Q: What does r2SCAN meta-GGA give for a Ga atom (bonded to 5 O; 2.60 Å from the defect) at interstitial H (charge -1; as a hydroxyl; nearest metals Ga at 2.6 Å, Ga at 2.6 Å, Zn at 3.1 Å, Zn at 3.1 Å and Zn at 3.2 Å) in InGaZnO$_4$ quenched into the amorphous state at 3 K ps⁻¹ (remark: not checked against measurements; a learned potential made the glass; metals trap two of the electrons, and in HSE06 such forms are almost never as stable as charge +1; includes a lasting rearrangement of the glass; without the cell's charged background, about 0.2 eV higher per unit of positive charge; with the core hole its sign may differ)?
A: The initial-state Ga 1s binding-energy shift (relative to its element's mean in the defect-free film) is -0.04 eV and the initial-state Ga 1s binding-energy shift (relative to the same atom without the defect) is 0.04 eV.